Simulation summary

compound; space group; system; method; remark; result; observed
Y2ScAlN4; No. 166; (11-20) slab, 8.2 Å film; PBE; -; calculated lowest direct bandgap 0.485 eV; -
ZrSSe; No. 186; 2D sheet, 1 layer; PBE; -; calculated lowest direct bandgap 1.166 eV; -
wolframite-type ScNbO4; -; -; PBE; -; "ρ 4.698 g/cm^3; average nearest-neighbor distance ⟨dNN⟩ 1.952 Å; cell parameter a 4.841 Å; b-axis length 5.752 Å; c 5.125 Å; ∠(a, c) of the conventional cell 91.00 deg"; -
rhombohedral LiNbO3; No. 161; -; r2SCAN; -; calculated energy gap 4.0 eV; band gap 4.0 eV (trigonal)
WPt2; No. 71; point defect Ta_W, 1 in 9; optB88-vdW; -; DOS near EF (about ±0.4 eV) 0.501 states/eV per atom; -
GeSi2N4; R3m; -; PBEsol; doubtful: it includes the strain energy of another functional's geometry; formation energy per atom -0.8 eV/atom; -
CoCu5S8; R-3m; -; SevenNet-0 (machine-learned potential); -; "isotropic shear modulus μ (Hill approximation) 20.69 GPa; Hill-averaged Young's modulus 58.24 GPa; max. Γ phonon freq. (computed cell) 378.4 cm-1; mixing enthalpy with respect to Fd-3m Co3S4 and Fd-3m Cu3S4 -5.348 meV/atom; Poisson's ratio (Voigt–Reuss–Hill average) 0.407; polycrystalline longitudinal elastic wave velocity vl 5.374 km s⁻¹"; -
Cs4RbCa2As3; No. 139; -; PBE; doubtful: the gap is so narrow that the bands may be inverted; hole eff. mass (directional harmonic avg.) 0.656 m_e; -
Heusler MnRh2Sn; No. 225; (110) slab, 6.6 Å film; PBEsol; -; "average nearest-neighbor distance ⟨dNN⟩ 2.614 Å; slab thickness between the outermost nuclei 4.718 Å; minimum interatomic distance 2.538 Å"; -
Hf2VSe6; No. 12; 2D sheet, 1 layer; PBE+D3(BJ); -; net magnetization 0.1 μ_B/atom; -
CsBa2; No. 194; -; MS2; -; DOS near EF (about ±0.4 eV) 1.507 states/eV per atom; -
AlIn3Se4; No. 1; 2D sheet, 1 layer; rVV10; doubtful; conduction band minimum below the vacuum level 4.0 eV; -
Si3C; No. 2; point defect As_C, 1 in 8; PBE; -; DOS near EF (about ±0.4 eV) 0.163 states/eV per atom; -
Sn3Si2CGe4; Imm2; (100) surface, 8.0 Å film; PET-OMAD-S (machine-learned potential); -; surface energy per unit area 0.9 J/m²; -
CoCdAs; No. 129; point defect As_i (q = 0), 24-atom cell, from the pure elements; MACE-MPA-0 (machine-learned potential); -; formation energy E_f 2.4 eV; -
K2AgBi; No. 63; -; PBE; -; "isotropic shear modulus μ (Hill approximation) 7.92 GPa; Hill-averaged Young's modulus 20.32 GPa; Poisson's ratio (Voigt–Reuss–Hill average) 0.282"; -
xenotime-type LuAsO4; -; point defect Mo_As, 1 in 8; PBE; -; "total spin magnetic moment of the cell 1 Bohr magnetons; largest local magnetic moment (spin contribution) 0.679 Bohr magnetons"; -
HfTiSi2; No. 31; (100) slab, 3.7 Å film; AM05; doubtful: it includes the strain energy of another functional's geometry; surface energy per unit area 2.1 J/m²; -
HfZrTi2O8; No. 6; -; PBEsol; -; "mean nearest-neighbour (NN) distance of zirconium for a coordination number of 5 2.024 Å; mean nearest-neighbour (NN) distance of hafnium for a coordination number of 5 2.004 Å"; -
PdAsBr; No. 19; -; LAK; doubtful: it includes the strain energy of another functional's geometry; formation energy per atom -0.3 eV/atom; -
SiGeO4; No. 20; (110) slab, 10.0 Å film; PBE; doubtful: it includes the strain energy of another functional's geometry; surface energy per unit area 1.2 J/m²; -
InGaAlN3; No. 156; point defect Cd_Al, 1 in 4; TPSS; doubtful: the moment doesn't fit the electron count, so bands are partly filled on this k-mesh; "total spin magnetic moment of the cell 0.772 Bohr magnetons; largest local magnetic moment (spin contribution) 0.113 Bohr magnetons"; -
SnSiO4; No. 14; -; HSE06; -; calculated lowest direct bandgap 3.995 eV; -
Ca2Mg3In; No. 166; point defect Au_Mg, 1 in 12; PBEsol; -; "cell parameter a 5.973 Å; c 15.02 Å; mean distance between the dopant and its 6 nearest neighbours 2.909 Å; relative variation of the volume per atom -2.591 %"; -
AlN; -; (10-10) film, about 14 Å thick; PW91; -; conduction band minimum below the vacuum level 3.0 eV; -
CrFeTe2; Imm2; -; PBE; -; "cell parameter a 4.178 Å; b-axis length 11.37 Å; c 7.112 Å; ρ 7.138 g/cm^3; average nearest-neighbor distance ⟨dNN⟩ 2.673 Å; minimum interatomic distance 2.467 Å"; -
ZrHf5C5N; No. 8; -; PET-MAD-S 1.6 (machine-learned potential); -; "isotropic shear modulus μ (Hill approximation) 170.5 GPa; Hill-averaged Young's modulus 406.5 GPa; max. Γ phonon freq. (computed cell) 672.1 cm-1; mixing enthalpy with respect to C2/m ZrHf5N6 and C2/m ZrHf5C6 -47.77 meV/atom; Poisson's ratio (Voigt–Reuss–Hill average) 0.192; polycrystalline longitudinal elastic wave velocity vl 6.172 km s⁻¹"; -
Mn3FeTe4; No. 164; (10-10) slab, 10.6 Å film; optB88-vdW; -; "DOS near EF (about ±0.2 eV) 0.788 states/eV per atom; spin polarization around the Fermi energy -8.79 %; largest local magnetic moment (spin contribution) 3.787 Bohr magnetons"; -
WRuO4; No. 65; -; PBEsol; -; formation energy per atom -1.6 eV/atom; -
zinc-blende InAs; -; -; PET-OMAD-S (machine-learned potential); -; compression modulus 54 GPa; bulk modulus 61 GPa
TaMo2SbN2; No. 99; -; PBEsol; -; volume 13 Å^3/atom; -
YLuO3; No. 156; -; PBEsol; -; me* 0.64 m_e; -